Formula	Symmetry	Functional	Interband ε2 at 0.5 eV	Interband ε2 at 0.75 eV	Interband ε2 at 1 eV	Interband ε2 at 1.25 eV	Interband ε2 at 1.5 eV	Interband ε2 at 2 eV
Ti2Hf	#189	DFT-r2SCAN	45	49	40	37	31	28
Ca2SrSi6	#12	DFT-r2SCAN	0.54	1.8	3.3	5.0	6.8	14
CuRu3Ti4	#47	DFT-r2SCAN	37	29	26	29	30	24
AlZnPdBa	#160	DFT-r2SCAN	41	36	16	11	10	9.2